DFT results

monoclinic Ba₂ScCl₇ (P2₁) | r²SCAN+rVV10 | mean net atomic charge of Ba from Bader analysis 1.64 e | mean net atomic charge of Sc from Bader analysis 2.01 e | mean net atomic charge of Cl from Bader analysis -0.76 e
orthorhombic Zr₂PtSi (Amm2) | r²SCAN | mean net atomic charge of Zr from Bader analysis 1.61 e | mean net atomic charge of Pt from Bader analysis -2.11 e | mean net atomic charge of Si from Bader analysis -1.10 e
tetragonal Ru₂HfGa (P4/mmm) | r²SCAN | mean net atomic charge of Ru from Bader analysis -0.99 e | mean net atomic charge of Hf from Bader analysis 1.61 e | mean net atomic charge of Ga from Bader analysis 0.37 e
monoclinic Ca₃HfZr₂As₆ (C2/m) | r²SCAN | mean net atomic charge of Ca from Bader analysis 1.41 e | mean net atomic charge of Hf from Bader analysis 1.89 e | mean net atomic charge of Zr from Bader analysis 1.84 e | mean net atomic charge of As from Bader analysis -1.64 e
monoclinic NbIrSi (P2₁/m) | r²SCAN | mean net atomic charge of Nb from Bader analysis 1.32 e | mean net atomic charge of Ir from Bader analysis -1.66 e | mean net atomic charge of Si from Bader analysis 0.34 e
C4H6N4O8 (P-1) | r²SCAN+rVV10 | mean net atomic charge of C from Bader analysis 0.19 e | mean net atomic charge of H from Bader analysis 0.10 e | mean net atomic charge of O from Bader analysis -0.44 e | mean net atomic charge of N from Bader analysis 0.53 e
orthorhombic BaLuAgSe₂S (Cmcm) | r²SCAN+rVV10 | mean net atomic charge of Ag from Bader analysis 0.18 e | mean net atomic charge of Ba from Bader analysis 1.47 e | mean net atomic charge of Lu from Bader analysis 1.94 e | mean net atomic charge of Se from Bader analysis -1.20 e | mean net atomic charge of S from Bader analysis -1.20 e
C15 LaMg₂ (Fd3̄m) | r²SCAN | mean net atomic charge of La from Bader analysis 0.79 e | mean net atomic charge of Mg from Bader analysis -0.39 e
tetragonal ZrPd₉Te₂ (P4/mmm) | r²SCAN | mean net atomic charge of Zr from Bader analysis 1.84 e | mean net atomic charge of Pd from Bader analysis -0.26 e | mean net atomic charge of Te from Bader analysis 0.23 e
tetragonal CoPaON (P4/mmm) | r²SCAN | mean net atomic charge of Co from Bader analysis 0.77 e | mean net atomic charge of Pa from Bader analysis 2.26 e | mean net atomic charge of O from Bader analysis -1.31 e | mean net atomic charge of N from Bader analysis -1.72 e
orthorhombic Sr₃YMn₂O₈ (Amm2) | r²SCAN+U | mean net atomic charge of Sr from Bader analysis 1.59 e | mean net atomic charge of Y from Bader analysis 2.22 e | mean net atomic charge of Mn from Bader analysis 1.88 e | mean net atomic charge of O from Bader analysis -1.34 e
monoclinic Au₃(AsF₆)₂F₆ (P2₁/c) | r²SCAN+rVV10 | mean net atomic charge of Au from Bader analysis 1.50 e | mean net atomic charge of As from Bader analysis 3.25 e | mean net atomic charge of F from Bader analysis -0.61 e
tetragonal Sr₂Pt₄AuSi₃ (P4̄m2) | r²SCAN | mean net atomic charge of Sr from Bader analysis 1.44 e | mean net atomic charge of Pt from Bader analysis -1.25 e | mean net atomic charge of Au from Bader analysis -0.40 e | mean net atomic charge of Si from Bader analysis 0.85 e
tetragonal Zr₄NbGa₃ (I4/mcm) | r²SCAN | mean net atomic charge of Zr from Bader analysis 1.10 e | mean net atomic charge of Nb from Bader analysis 0.24 e | mean net atomic charge of Ga from Bader analysis -1.54 e
orthorhombic Hf₂Ga₂Al (Fdd2) | r²SCAN | mean net atomic charge of Hf from Bader analysis 1.23 e | mean net atomic charge of Ga from Bader analysis -1.47 e | mean net atomic charge of Al from Bader analysis 0.49 e
rhombohedral MgSn (R3̄m) | r²SCAN | mean net atomic charge of Mg from Bader analysis 1.51 e | mean net atomic charge of Sn from Bader analysis -1.51 e
trigonal Y₃SbP₂ (P3̄m1) | r²SCAN | mean net atomic charge of Y from Bader analysis 1.81 e | mean net atomic charge of Sb from Bader analysis -1.63 e | mean net atomic charge of P from Bader analysis -1.90 e
MoPd2Au (R3m) | r²SCAN | mean net atomic charge of Mo from Bader analysis 0.62 e | mean net atomic charge of Pd from Bader analysis -0.25 e | mean net atomic charge of Au from Bader analysis -0.12 e
hexagonal Ti₂At₃Cl₃ (P6̄2m) | r²SCAN+rVV10 | mean net atomic charge of Ti from Bader analysis 1.64 e | mean net atomic charge of At from Bader analysis -0.43 e | mean net atomic charge of Cl from Bader analysis -0.66 e
Mg3CuAl3Si2 (P-62m) | r²SCAN | mean net atomic charge of Mg from Bader analysis 1.61 e | mean net atomic charge of Cu from Bader analysis -2.90 e | mean net atomic charge of Al from Bader analysis 1.23 e | mean net atomic charge of Si from Bader analysis -2.81 e
Fr3MoF8 (I-42m) | r²SCAN+U | mean net atomic charge of Fr from Bader analysis 0.95 e | mean net atomic charge of Mo from Bader analysis 2.96 e | mean net atomic charge of F from Bader analysis -0.73 e
tetragonal Tl₄TeSe₅ (I4/m) | r²SCAN+rVV10 | mean net atomic charge of Tl from Bader analysis 0.60 e | mean net atomic charge of Te from Bader analysis 0.68 e | mean net atomic charge of Se from Bader analysis -0.61 e
triclinic TlMnGe₂Br₈ (P1̄) | r²SCAN+U+rVV10 | mean net atomic charge of Tl from Bader analysis 0.75 e | mean net atomic charge of Mn from Bader analysis 1.41 e | mean net atomic charge of Ge from Bader analysis 1.00 e | mean net atomic charge of Br from Bader analysis -0.52 e
hexagonal YZnSi (P6̄m2) | r²SCAN | mean net atomic charge of Y from Bader analysis 1.68 e | mean net atomic charge of Zn from Bader analysis -0.61 e | mean net atomic charge of Si from Bader analysis -1.08 e